First-principles data

We ran r2SCAN ΔSCF on a Te_O center in monoclinic hafnium oxide (charge 0, on the O site with 3 Hf at 2.04 to 2.14 Å, atom: Hf with 6 O at 2.02 to 2.38 Å and 1 Te at 2.58 Å, 2.6 Å from the defect) (remark: such values missed their lab check, which had only other elements; the frozen core may make Hf's shifts 10 to 20% too large) and found that its E_B(Hf 4f) − E_B(Hf 4f, perfect crystal) is -0.51 eV, its initial-state Hf 4f binding-energy shift with respect to the pristine crystal is -0.18 eV and its final-state contribution to the Hf 4f core-level shift relative to the perfect crystal is -0.33 eV. When an added Hf atom (bonded to 5 O at 1.91 to 2.16 Å; 1.4 Å into the amorphous SiO2 from the interface) at interstitial Hf (charge +4; 1.4 Å into the amorphous SiO2 from the interface) in a stack of m-phase HfO2(001) on an amorphous SiO2 layer is calculated with HSE06 ΔSCF (remark: atoms' shifts narrowly missed their lab check; one small model of the interface; includes a wider rearrangement of the stack; atoms move off their sites; the frozen core made Hf's shifts 21% too large in test molecules; includes this model's interface dipole), the Hf 4f XPS chemical shift from the mean line inside the monoclinic HfO2 layer of the defect-free stack is 1.90 eV.